Relaxed structures from a DFT study of the ligand transfer F* + SiCl4 → Cl* + SiFCl3, which hands Cl to a top Al atom (originally bonded to 6 F) on α-AlF3(01-12) at its sixfold site

They can include metastable forms and reference structures, such as a clean host or a free molecule. Learned potentials proposed many of the starting structures, and made any amorphous part.

A slab (Al48Cl4F144Si), relaxed in r2SCAN+rVV10 with the first 56 atoms held:
197
Lattice="13.872 0 0 0.5614 13.8607 0 0 0 27.5" pbc="T T F"
F 6.68 0.451 6
F 13.616 0.451 6.001
F 3.353 3.916 6
F 10.285 3.914 6.001
F 6.958 7.379 6.001
F 13.898 7.383 6
F 3.633 10.847 6
F 10.57 10.849 6
F 1.965 0.369 7.363
F 8.901 0.369 7.363
F 3.991 1.794 7.396
F 10.927 1.794 7.397
F 5.574 3.834 7.363
F 12.509 3.834 7.362
F 0.663 5.26 7.395
F 7.6 5.259 7.396
F 2.246 7.3 7.363
F 9.181 7.299 7.362
F 4.272 8.725 7.396
F 11.207 8.725 7.395
F 5.854 10.765 7.363
F 12.791 10.765 7.363
F 0.944 12.19 7.396
F 7.88 12.19 7.396
Al 0.153 0.141 7.579
Al 7.089 0.141 7.579
Al 3.762 3.606 7.579
Al 10.697 3.606 7.58
Al 0.434 7.072 7.579
Al 7.37 7.071 7.579
Al 4.042 10.536 7.579
Al 10.978 10.537 7.579
Al 3.605 0.18 7.966
Al 10.541 0.18 7.967
Al 0.277 3.646 7.966
Al 7.214 3.645 7.967
Al 3.886 7.111 7.966
Al 10.822 7.111 7.965
Al 0.559 10.576 7.966
Al 7.494 10.576 7.966
F 6.93 1.913 8.076
F 13.866 1.913 8.076
F 2.002 3.298 8.083
F 8.938 3.297 8.086
F 3.603 5.378 8.076
F 10.539 5.378 8.075
F 5.611 6.763 8.085
F 12.546 6.763 8.082
F 7.211 8.843 8.075
F 14.147 8.843 8.077
F 2.283 10.227 8.084
F 9.219 10.228 8.083
F 3.883 12.308 8.076
F 10.819 12.308 8.077
F 5.891 13.693 8.084
F 12.827 13.693 8.084
F 4.141 3.339 9.422
F 11.075 3.342 9.425
F 0.811 6.801 9.421
F 7.749 6.806 9.424
F 4.423 10.265 9.421
F 11.355 10.268 9.422
F 1.081 13.749 9.448
F 8.032 13.734 9.421
F 3.295 0.607 9.613
F 10.24 0.608 9.616
F 6.901 4.07 9.616
F 13.838 4.057 9.618
F 3.574 7.534 9.615
F 10.509 7.534 9.614
F 7.182 10.998 9.616
F 14.116 10.996 9.615
F 5.462 0.599 10.864
F 12.4 0.6 10.92
F 0.669 2.011 10.925
F 7.605 2.017 10.883
F 2.13 4.06 10.876
F 9.065 4.066 10.88
F 4.276 5.48 10.881
F 11.211 5.483 10.881
F 5.738 7.527 10.878
F 12.673 7.529 10.879
F 0.948 8.94 10.872
F 7.885 8.947 10.886
F 2.412 10.984 10.876
F 9.346 10.994 10.879
F 4.567 12.406 10.869
F 11.493 12.411 10.877
Al 7.21 0.277 11.137
Al 3.88 3.739 11.139
Al 10.817 3.743 11.143
Al 0.553 7.204 11.137
Al 7.49 7.207 11.14
Al 4.164 10.671 11.135
Al 11.099 10.673 11.138
Al 0.279 0.27 11.196
Al 3.75 0.276 11.343
Al 4.025 7.208 11.35
Al 0.697 10.667 11.347
Al 10.683 0.281 11.351
Al 0.416 3.743 11.357
Al 7.352 3.746 11.351
Al 10.96 7.211 11.35
Al 7.634 10.676 11.352
F 3.501 2.039 11.615
F 10.425 2.046 11.615
F 5.598 3.422 11.612
F 12.532 3.426 11.618
F 7.102 5.51 11.616
F 14.037 5.51 11.607
F 2.271 6.885 11.611
F 9.206 6.887 11.613
F 3.778 8.972 11.615
F 10.708 8.974 11.613
F 5.881 10.349 11.613
F 12.813 10.344 11.61
F 7.383 12.439 11.614
F 14.321 12.42 11.621
F 2.57 13.798 11.61
F 9.487 13.816 11.602
F 6.899 0.738 12.875
F 13.881 0.692 12.944
F 3.573 4.209 12.874
F 10.51 4.218 12.878
F 7.182 7.672 12.878
F 14.12 7.667 12.876
F 3.856 11.139 12.87
F 10.792 11.138 12.875
F 0.811 3.507 13.075
F 7.74 3.475 13.071
F 4.417 6.936 13.069
F 11.347 6.938 13.07
F 1.08 10.357 13.062
F 8.025 10.409 13.074
F 4.739 13.858 13.052
F 11.613 13.856 13.065
F 2.158 0.64 14.34
F 1.22 12.491 14.339
F 9.055 0.635 14.383
F 4.283 2.148 14.405
F 11.191 2.146 14.373
F 5.728 4.106 14.415
F 12.657 4.112 14.44
F 0.943 5.614 14.437
F 7.87 5.611 14.418
F 2.402 7.569 14.41
F 9.333 7.564 14.427
F 4.557 9.073 14.403
F 11.474 9.074 14.398
F 6.01 11.033 14.418
F 12.94 11.018 14.445
F 8.157 12.541 14.431
Al 7.311 0.418 14.525
Al 3.986 3.884 14.521
Al 10.918 3.886 14.528
Al 0.659 7.348 14.526
Al 7.59 7.347 14.527
Al 4.269 10.811 14.515
Al 11.196 10.811 14.523
Al 0.422 0.374 14.652
Al 3.884 0.401 14.874
Al 10.815 0.406 14.895
Al 0.556 3.859 14.915
Al 7.489 3.863 14.913
Al 4.164 7.331 14.908
Al 11.1 7.331 14.911
Al 0.847 10.788 14.89
Al 7.772 10.793 14.918
F 5.683 0.096 15.1
F 12.585 0.079 15.062
F 0.238 2.086 15.09
F 7.19 2.061 15.129
F 2.366 3.554 15.104
F 9.288 3.57 15.093
F 3.858 5.531 15.129
F 10.788 5.535 15.137
F 5.963 7.025 15.101
F 12.9 7.028 15.093
F 0.536 8.99 15.142
F 7.464 8.993 15.131
F 2.648 10.475 15.093
F 9.572 10.488 15.105
F 4.137 12.459 15.118
F 11.06 12.462 15.124
F 0.858 0.022 16.482
F 3.58 0.811 16.466
F 0.286 4.266 16.508
F 7.187 4.271 16.496
F 3.871 7.757 16.488
F 10.825 7.767 16.492
F 0.589 11.216 16.485
F 7.471 11.2 16.502
Cl 10.416 0.973 16.931
Si 1.603 13.789 18.121
Cl 3.019 12.424 18.454
Cl 1.524 1.779 18.686
Cl 13.693 13.252 18.835
